{"formula": "near-interface V_O, monoclinic HfO₂(001) on amorphous SiO₂", "case": "0.5 Å into the monoclinic HfO2 from interface 2, at a site bonded to 2 Hf + 1 Si", "xc": "TASK", "remark": "one site in one model; the same calculation in HSE06 missed its lab check", "effective correlation energy U (charge -1) [eV]": 0.63}
{"formula": "N on O's site in amorphous In-Ga-Zn oxide (In:Ga:Zn = 4:2:3)", "case": "mean over sites", "xc": "r²SCAN", "remark": "a learned potential made the glass; not checked against measurements, and a related check on crystals missed; a single hole may be bound too weakly", "effective correlation energy U [eV]": 0.29}
{"formula": "N on O's site in amorphous InGaZnO4 of low density (4.75 g/cm³)", "case": "mean over sites", "xc": "HISS", "remark": "a learned potential made the glass; not checked against measurements, and a related check on crystals missed; a single hole may be bound too weakly", "effective correlation energy U [eV]": 0.85}
{"formula": "interstitial O₂ molecule in amorphous In-Ga-Zn oxide (In:Ga:Zn = 1:4:1)", "case": "adjacent to a void, where the 0 charge state is a spin-triplet O₂ molecule with one O coordinated to Zn at 2.44 Å and the other to no cation", "xc": "r²SCAN", "remark": "a learned potential made the glass; not checked against measurements, and a related check on crystals missed; one site in one model", "effective correlation energy U [eV]": -0.45}
{"formula": "O_i in a-In-Ga-O (In:Ga = 2:1)", "case": "site hosting a peroxo group at defect charge 0, one O having Ga neighbors at 1.96 and 2.23 Å, its partner Ga at 1.96 Å and In at 2.28 Å", "xc": "HSE06 (relaxed in HSE06)", "remark": "a learned potential made the glass; not checked against measurements, and a related check on crystals missed; one site in one model", "effective correlation energy U [eV]": -0.52}
{"formula": "an O vacancy near the interface of HfO2/SiO2 on Si(001)", "case": "2.7 Å into the amorphous HfO2 from interface 2, the first interface of SiO2 with HfO2, at a site bonded to 3 Hf", "xc": "r²SCAN", "remark": "one site in one model; a lower structure may be missing; the same calculation in HSE06 missed its lab check", "effective correlation energy U (charge +1) [eV]": 0.19}
{"formula": "interstitial O atom in the vicinity of the a-HfO₂/a-InGaZnO₄ interface", "case": "0.5 Å into the amorphous HfO2 from interface 1, bonded to 1 O + 1 Zn at charge +2, bonded to 1 Hf + 1 In + 1 Zn at charge -2", "xc": "TASK", "remark": "one site in one model; its depth differs with its charge; the same calculation in HSE06 missed its lab check", "effective correlation energy U (charge 0) [eV]": 1.58}
{"formula": "substitutional N at the O site in a-InGaZnO with In:Ga:Zn = 3:2:1", "case": "O site originally coordinated by two Ga at 1.88 and 1.89 Å and two In at 2.25 and 2.29 Å", "xc": "r²SCAN", "remark": "a learned potential made the glass; not checked against measurements, and a related check on crystals missed; a single hole may be bound too weakly; one site in one model", "effective correlation energy U [eV]": -0.01}
{"formula": "near-interface Si dangling bond with three C neighbours in SiO₂ on the polar 4H-SiC surfaces", "case": "interface 1 (SiO₂ on the silicon face, (0001), of 4H-SiC), 0.8 Å into the 4H-SiC", "xc": "HSE06", "remark": "one site in one model; this method failed its lab check", "effective correlation energy U (charge 0) [eV]": 1.33}
{"formula": "interstitial H atom near the interface of a Si₄O₅N₂ layer on Si(001)", "case": "0.9 Å into Si from interface 2, 1 N bond(s) at q = +1, 1 Si bond(s) at q = -1", "xc": "HSE06", "remark": "one site in one model; its depth differs with its charge; this method missed its lab check", "effective correlation energy U (charge 0) [eV]": -0.67}
{"formula": "substitutional N on the O site in amorphous Ga-Zn-O (Ga:Zn = 1:5)", "case": "site-averaged", "xc": "HSE06 (relaxed in HSE06)", "remark": "a learned potential made the glass; not checked against measurements, and a related check on crystals missed", "effective correlation energy U [eV]": 0.29}
{"formula": "oxygen vacancy near the interface of a HfO₂/SiO₂ bilayer on (001)-oriented Si₀.₇₅Ge₀.₂₅ strained to the lattice parameter of Si", "case": "0.1 Å into the amorphous SiO2 from interface 1, the upper (001) face of Si0.75Ge0.25 against SiO2, at a site bonded to 2 Si", "xc": "HISS", "remark": "one site in one model; the same calculation in HSE06 missed its lab check", "effective correlation energy U (charge -1) [eV]": -1.58}
{"formula": "an O vacancy near the interface of orthorhombic Hf0.5Zr0.5O2(100) on amorphous SiO2", "case": "1.8 Å into the orthorhombic Hf0.5Zr0.5O2 from interface 1, at a site bonded to 2 Hf + 1 Zr", "xc": "r²SCAN", "remark": "one site in one model; the same calculation in HSE06 missed its lab check", "effective correlation energy U (charge 0) [eV]": 1.11, "effective correlation energy U (charge -1) [eV]": -0.20}
{"formula": "vacant O site near the interface of SiO₂ on Si₃N₄", "case": "2-coordinated site (all Si) in amorphous SiO₂, 5.2 Å away from interface 2", "xc": "TASK", "remark": "one site in one model; not converged with the cell's size; the same calculation in HSE06 missed its lab check", "effective correlation energy U (charge +1) [eV]": -1.51}
{"formula": "peroxide O-O bond arising from self-trapping of holes (net charge +2) in the amorphous In₂O₃ network", "case": "on atoms up to a few Å from a valence-band-edge O atom initially bound to In (2.06 Å), In (2.12 Å) and In (2.35 Å)", "xc": "DD-PBE0", "remark": "a learned potential made the glass; not checked against measurements, and a related check on crystals missed; a single hole may be bound too weakly; one site in one model", "effective correlation energy U [eV]": -0.98}
{"formula": "an As dangling bond (backed by one As, one Ga and one In) near the interface of Al2O3 on As-terminated In0.5Ga0.5As(001)", "case": "0.9 Å into the In0.5Ga0.5As from interface 1, the upper As-terminated (001) face of In0.5Ga0.5As against Al2O3", "xc": "TASK", "remark": "one site in one model; the carrier is trapped on other atoms nearby; the same calculation in HSE06 failed its lab check on Si and SiC", "effective correlation energy U (charge 0) [eV]": 0.52}
{"formula": "a Si dangling bond (backed by three O) near the interface of SiO2 on Si(001) under 1.5% biaxial tension", "case": "3.6 Å into the amorphous SiO2 from interface 2", "xc": "HISS", "remark": "one site in one model; the same calculation in HSE06 missed its lab check", "effective correlation energy U (charge 0) [eV]": 1.98}
{"formula": "H interstitial near the interface of fully strained Al₀.₂₅Ga₀.₇₅N on GaN(0001)", "case": "5.3 Å into GaN, measured from its Ga-face (0001) junction with Al₀.₂₅Ga₀.₇₅N (interface 1), N coordination 1 at defect charge +1, Ga coordination 3 at defect charge -1", "xc": "TASK", "remark": "one site in one model; the same calculation in HSE06 missed its lab check", "effective correlation energy U (charge 0) [eV]": -1.94}
{"formula": "•Ga≡N3 defect near the interface of Si₃N₄ on polar-face GaN", "case": "0.6 Å inside GaN from interface 1, Si₃N₄/GaN on the (0001) Ga face", "xc": "HISS", "remark": "one site in one model; the same calculation in HSE06 failed its lab check on Si and SiC", "effective correlation energy U (charge 0) [eV]": 0.65}
{"formula": "interstitial H atom in the vicinity of the a-Al₂O₃/a-In₃GaZn₂O₈ interface", "case": "distance to interface 2 = 0.2 Å, in a-Al₂O₃, CN(O) = 1 at q = +1, CN(Ga) = 1 at q = -1", "xc": "TASK", "remark": "one site in one model; the H stays a proton, with its electrons on the stack's own atoms; the same calculation in HSE06 missed its lab check", "effective correlation energy U (charge 0) [eV]": -2.50}
{"formula": "interstitial O₂ molecule in amorphous In-Ga-Zn oxide (In:Ga:Zn = 4:1:1)", "case": "adjacent to a void, where the charge 0 state is a triplet O₂ molecule with no metal bound to either O", "xc": "r²SCAN", "remark": "a learned potential made the glass; not checked against measurements, and a related check on crystals missed; one site in one model; in a larger cell the conduction band may take its electrons", "effective correlation energy U [eV]": 0.68}
{"formula": "N on O's site in amorphous Ga2O3", "case": "at an O site originally bonded to Ga at 1.86 Å, Ga at 1.86 Å, Ga at 1.91 Å", "xc": "DD-PBE0", "remark": "a learned potential made the glass; not checked against measurements, and a related check on crystals missed; a single hole may be bound too weakly; one site in one model; includes a lasting rearrangement of the glass", "effective correlation energy U [eV]": -1.19}
{"formula": "interstitial H atom in the vicinity of the a-HfO₂/a-Al₂O₃ interface", "case": "distance to interface 2 = 0.8 Å, in a-Al₂O₃, CN(O) = 1 at q = +1, CN(Hf) = 2 at q = -1", "xc": "r²SCAN", "remark": "one site in one model; the H stays a proton, with its electrons on the stack's own atoms; not converged with the cell's size; a charge may be bound only by the small cell; its depth differs with its charge; the same calculation in HSE06 missed its lab check", "effective correlation energy U (charge 0) [eV]": -3.21}
{"formula": "interstitial H near the interfaces of the Hf₀.₅Zr₀.₅O₂/SiO₂/Si(001) structure", "case": "4.8 Å into the amorphous Hf0.5Zr0.5O2 from interface 2, the first interface of SiO2 with Hf0.5Zr0.5O2, bonded to 1 O at charge +1, bonded to 1 Hf + 2 Zr at charge -1", "xc": "r²SCAN", "remark": "one site in one model; the H stays a proton, with its electrons on the stack's own atoms; the same calculation in HSE06 missed its lab check", "effective correlation energy U (charge 0) [eV]": -2.00}
{"formula": "near-interfacial V_O in model 2 of an amorphous SiO₂/InGaZnO₄ bilayer, both layers amorphous", "case": "2-coordinated site (all Si) in amorphous SiO₂, 3.0 Å away from interface 2", "xc": "HISS", "remark": "one site in one model; a nearby site is lower; a lower state of another sort isn't counted; the same calculation in HSE06 missed its lab check", "effective correlation energy U (charge +1) [eV]": -1.76}
{"formula": "an interstitial O2 molecule in amorphous In-Ga-Zn oxide (In:Ga:Zn = 3:1:2)", "case": "at a site beside a void where it rests at charge 0 as a triplet O2 molecule, with O bonded to Zn at 2.45 Å, and O bonded to no metal", "xc": "DD-PBE0", "remark": "a learned potential made the glass; not checked against measurements, and a related check on crystals missed; one site in one model; includes a lasting rearrangement of the glass", "effective correlation energy U [eV]": -0.06}
{"formula": "O vacancy near the SiO₂/strained-Si₀.₇₅Ge₀.₂₅(001) interface, strain set by Si", "case": "2-coordinated site (all Si) in amorphous SiO₂, 2.7 Å away from interface 1", "xc": "r²SCAN", "remark": "one site in one model; not converged with the cell's size; the same calculation in HSE06 missed its lab check", "effective correlation energy U (charge +1) [eV]": -2.10}
{"formula": "•Si≡N3 defect near the interface of Si₃N₄ on polar-face Al₀.₂₅Ga₀.₇₅N", "case": "1.0 Å into amorphous Si₃N₄ from interface 2 (N face, (0001̄), of Al₀.₂₅Ga₀.₇₅N)", "xc": "r²SCAN", "remark": "one site in one model; the same calculation in HSE06 missed its lab check", "effective correlation energy U (charge 0) [eV]": 0.39}
{"formula": "substitutional N at the O site in a-InGaZnO with In:Ga:Zn = 5:1:3", "case": "O site, defect-free cell: d(O–Ga) = 1.92 Å, d(O–Zn) = 2.14 Å, d(O–In) = 2.26, 2.28 Å", "xc": "HSE06", "remark": "a learned potential made the glass; not checked against measurements, and a related check on crystals missed; a single hole may be bound too weakly; one site in one model", "effective correlation energy U [eV]": -1.07}
{"formula": "O interstitial in amorphous In-Ga-Zn-O (In:Ga:Zn = 1:3:6)", "case": "site that forms a peroxide in charge state 0, with one O bonded to Ga at 1.92 Å and Zn at 2.23 Å and the other to Ga at 1.92 and 1.94 Å", "xc": "HSE06 (relaxed in HSE06)", "remark": "a learned potential made the glass; not checked against measurements, and a related check on crystals missed; one site in one model; a lower form of another sort isn't counted", "effective correlation energy U [eV]": -1.11}
{"formula": "an O vacancy near the interface of amorphous ZrO2 on amorphous Al2O3", "case": "4.2 Å into the amorphous ZrO2 from interface 1, at a site bonded to 3 Zr", "xc": "r²SCAN", "remark": "one site in one model; a nearby site is lower; a lower state of another sort isn't counted; a lower structure may be missing; the same calculation in HSE06 missed its lab check", "effective correlation energy U (charge +1) [eV]": 0.26}
{"formula": "O interstitial in amorphous In-Ga-Zn-O (In:Ga:Zn = 1:1:4)", "case": "at a site where it rests at charge 0 as a peroxide ion, with O bonded to Zn at 2.09 Å, Zn at 2.48 Å, In at 2.58 Å, and O bonded to Zn at 2.07 Å, In at 2.20 Å, In at 2.23 Å", "xc": "DD-PBE0", "remark": "a learned potential made the glass; not checked against measurements, and a related check on crystals missed; a single hole may be bound too weakly; one site in one model", "effective correlation energy U [eV]": -0.28}